DFT results

According to r2SCAN+rVV10, Bi₃Ca₄Ba₂F₂ (I4/mmm) has a plasma frequency of 1.09 eV, a rms Fermi velocity of 2.07 ×10⁵ m/s, a resistivity times mean free path of 93.4 ×10⁻¹⁶ Ω m², a lowest plasma frequency of 0.42 eV, a highest plasma frequency of 1.30 eV and a resistivity times mean free path along best axis of 66.0 ×10⁻¹⁶ Ω m².
According to r2SCAN shifted to the HSE06 gap+SOC, AlPbBrCl₄ (C2/m) has a refractive index at 589 nm (along b) of 1.79, a refractive index at 589 nm (at 25° from a) of 1.86 and a refractive index at 589 nm (at 48° from c) of 1.90.
At the r2SCAN meta-GGA level, ZnPd₅Mn₂ (Pbam) shows a mean Bader charge (Mn) of 0.93 e, a mean Bader charge (Pd) of -0.46 e and a mean Bader charge (Zn) of 0.43 e.
According to r2SCAN+rVV10, C₃₂H₃₀Cu₂N₆O₆ (P1̄) has a bulk over shear modulus of 1.92, a longitudinal sound speed of 3.73 km/s, a transverse sound speed of 2.07 km/s, a mean sound speed of 2.30 km/s, a Debye temperature of 324 K and a minimum lattice thermal conductivity of 0.98 W/(m K).
At the r2SCAN meta-GGA level, Mg2Pd4Zn3 (C2/m) shows a states at the Fermi level per eV per atom of its element (Pd 4d) of 0.14 and a states at the Fermi level per eV per atom of its element (Zn 3d) of 0.006.
At the r2SCAN meta-GGA level, Na5EuTaP4 (Cc) shows an energy of formation of -0.79 eV per atom.
At the r2SCAN meta-GGA level, IrPSe (Pca2₁) shows a bulk modulus of 183 GPa.
According to r2SCAN+rVV10, Pb₃Li₂Br₈ (C2/m) has an energy above hull of 52 meV/atom, a cohesive energy of 3.09 eV/atom, a density of 5.03 g/cm³ and a formation energy with spin-orbit coupling of -1.146 eV/atom.
According to r2SCAN meta-GGA, Ru₃Mn₅ (Pmmm) has an absorption of a small sphere in water (400 to 700 nm) of 11 μm²/μm³ and an absorption of a small sphere in water (700 to 1350 nm) of 4.7 μm²/μm³.
According to r2SCAN meta-GGA, Hf2InB2 (Cmmm) has an electrons per atom (filled shells, Hf 5d) of 3.0, a band centre from the Fermi level (filled shells, Hf 5d) of -3.04 eV, an electrons per atom (filled shells, In 5s) of 1.0, a band centre from the Fermi level (filled shells, In 5s) of -6.68 eV, an electrons per atom (filled shells, In 5p) of 2.2 and a band centre from the Fermi level (filled shells, In 5p) of -3.33 eV.
At the r2SCAN meta-GGA level, TaTlO₄ (P2/c) shows a volume of 12.8 Å³ per atom.
At the r2SCAN+rVV10 level, Bi₈Tl₂S₁₃ (C2/m) shows an energy of formation of -0.47 eV per atom.
According to r2SCAN meta-GGA, SnBaF₄ (Amm2) has a bulk modulus of 43 GPa.
At the r2SCAN meta-GGA level, PdZnMgO₄ (Imma) shows a field gradient Vzz (Mg) of 1.56 ×10²¹ V/m², a field gradient's asymmetry (Mg) of 0.15, a quadrupole coupling size (Mg) of 7.51 MHz, a highest NQR line (Mg) of 2.24 MHz, a field gradient Vzz (Zn) of -5.31 ×10²¹ V/m² and a field gradient's asymmetry (Zn) of 0.37.
At the r2SCAN+rVV10 level, BaCa2Te3 (P-3m1) shows a shear modulus of 23.3 GPa, a Young's modulus of 58.0 GPa, a Poisson ratio of 0.25, a density of 4.69 g/cm³, a hydrostatic bulk modulus of 38.1 GPa and a universal anisotropy index of 0.84.
According to r2SCAN meta-GGA, Zn₂SrN₂ (P3̄m1) has a shear modulus of 83.1 GPa, a Young's modulus of 203 GPa, a Poisson ratio of 0.22, a density of 6.10 g/cm³, a hydrostatic bulk modulus of 122 GPa and a universal anisotropy index of 0.04.